DFT results

IrO2 (P42/mnm), dissolved Si, rich limits set by the pure elements or spontaneous vacancies, ignoring other compounds by optB86b-vdW on r2SCAN geometries (remark: the same calculation in r2SCAN missed its lab check) -> equilibrium Ea for Ir-vacancy-assisted diffusion from the ground-state site, Ir-rich 7.08 eV, equilibrium Ea for Ir-vacancy-assisted diffusion from the ground-state site, O-rich 4.25 eV
IrSi (Pnma), dissolved Mo, rich limits set by the pure elements or spontaneous vacancies, ignoring other compounds by optB86b-vdW on r2SCAN geometries (remark: the same calculation in r2SCAN missed its lab check; this route is in doubt) -> equilibrium Ea for Ir-vacancy-assisted diffusion from the ground-state site, Ir-rich 4.50 eV, equilibrium Ea for Ir-vacancy-assisted diffusion from the ground-state site, Si-rich 2.95 eV